{"formula": "TiPd2", "sg": "I4/mmm, No. 139", "case": "substitutional Au impurity at the Ti site (AuTi), with 20% gold", "xc": "HSE12s", "average DOS within approximately ±0.4 eV of the Fermi level [states/eV per atom]": 0.491}